AlIn2N4Sc in #160, +2% isotropic strain within the (0001) plane / evGW0@r²SCAN / theoretical band gap: 2.46 eV
GeSSe in #10, at the lattice parameters of SiSeS / r²SCAN+SOC / density of states within about 0.2 eV of the Fermi level: 0.092 states/eV per atom
AlNbO4 in #216 / LDA / mean electron effective mass: 2.26 electron masses
Mg4SSe3 in Cm / revM11 / theoretical band gap: 8.51 eV
Ge2LaMnPd in #119 / BEEF-vdW / theoretical band gap: 0.00 eV
As2BrIZn4 in #82, -0.8% isotropic strain within the (100) plane / LDA / energy relative to the unstrained cell: 0.537 meV/atom / mean in-plane stress, positive in tension: -0.437 GPa
Au2Ni2SbSn in #107 / LAK / density of states within about 0.2 eV of the Fermi level: 0.614 states/eV per atom
MoSi in #221 / LDA (remark: without LO-TO splitting) / highest zone-center phonon frequency: 291 cm⁻¹
As3SSc4 in #65, +2% isotropic strain within the (001) plane / HISS / density of states within about 0.2 eV of the Fermi level: 0.203 states/eV per atom / energy relative to the unstrained cell: 9.987 meV/atom / mean in-plane stress, positive in tension: 3.937 GPa
Li2Na2SeTe in P4mm / PET-OMat-S (machine-learned potential) / formation energy: -0.90 eV per atom
GaAl2BP4 in Pmm2, at 1.5 GPa / LDA / theoretical band gap: 0.83 eV
EuAg2Zn2 in I4/mmm / r²SCAN / bulk modulus: 62 GPa